* Cu$_{2}$MoSe$_{4}$ [P$\bar{4}$2m], free-standing 2D crystal, 1L nanosheet: LAK ionization potential 5.39 eV
* scheelite-type LuVO4 [I41/a], (101) surface, 4.5 Å film: r2SCAN meta-GGA ionization potential 7.40 eV
* (10$\bar{1}$0)-oriented Cd$_{5}$ZnSe$_{6}$ surface [P31m], slab thickness = 19.1 Å: DFT (PBEsol) ionization potential 5.65 eV
* SrHN [I4mm], (100) surface, 9.4 Å film: HSE06 hybrid DFT ionization potential 2.42 eV
* CaPS$_{3}$, neutral S on the P site (SP) in a sheet, simulation box of 40 atoms: HISS (remark: doubtful) ionization potential 6.04 eV
* HgP2 [P43212], (001) surface, 9.8 Å film: r2SCAN meta-GGA ionization potential 4.92 eV
* Bi2Sb3GaTe9 [Cm], sheet, 2 layers: HSE06+D3(BJ) (remark: doubtful: this k-mesh is coarse for a metal) ionization potential 5.24 eV
* (10$\bar{1}$0)-oriented ordered Sn$_{0.5}$Ge$_{0.5}$ surface [P6$_{3}$mc], H-terminated 7.5 Å slab: DFT-LDA ionization potential 4.64 eV
* ordered Hf$_{0.25}$Zr$_{0.75}$S$_{2}$, free-standing 2D crystal: N12 ionization potential 6.25 eV
* (110)-oriented CaC$_{4}$O$_{4}$ surface [I4$_{1}$/amd], slab thickness = 7.3 Å: r2SCAN meta-GGA ionization potential 7.21 eV
* KAuBr3 [C2/m], (100) surface, 5.4 Å film: HSE06 hybrid DFT ionization potential 6.05 eV
* (100)-oriented MgHgZnS$_{3}$ surface [Imm2], slab thickness = 7.9 Å: PBEsol+D3(BJ)+U ionization potential 5.85 eV
* ordered In$_{0.5}$Ga$_{0.5}$N, (100)-cut slab, t$_{film}$ ≈ 8 Å, surface ∥ parent {11-20}_hex, Y replacing the outermost In: HSE06 hybrid DFT ionization potential 4.39 eV
* (100)-oriented ordered AlP$_{0.4}$Sb$_{0.6}$ surface [I$\bar{4}$m2], slab thickness = 8.3 Å: HSE06 hybrid DFT ionization potential 5.25 eV
* (100)-oriented B$_{5}$N$_{4}$P surface [I$\bar{4}$], slab thickness = 12.1 Å: DFT-LDA ionization potential 5.49 eV
* (10$\bar{1}$0)-oriented Cs$_{3}$AuO surface [P6$_{3}$/mmc], slab thickness = 6.7 Å: HSE06 hybrid DFT ionization potential 3.55 eV